Computed values

Within hybrid DFT (HSE06), orthorhombic Rb₃I₂Cl [Cmcm, orthorhombic] is found to have a mean nearest-neighbour (NN) distance of chlorine for a coordination number of 6 of 3.480 Å.

Within DFT (r2SCAN), FrK2I2Cl [Cm] is found to have a mean nearest-neighbour (NN) distance of chlorine for a coordination number of 6 of 3.420 Å.

orthorhombic CsRb₄I₂Cl₃ [Immm, orthorhombic] was studied in hybrid DFT (HSE06), where its mean nearest-neighbour (NN) distance of chlorine for a coordination number of 6 equals 3.479 Å.

monoclinic KNa₂TlBr₂Cl₂ [P2/m, monoclinic] was studied in hybrid DFT (HSE06), where its mean nearest-neighbour (NN) distance of chlorine for a coordination number of 6 equals 3.112 Å and its mean nearest-neighbour (NN) distance of bromine for a coordination number of 6 equals 3.113 Å.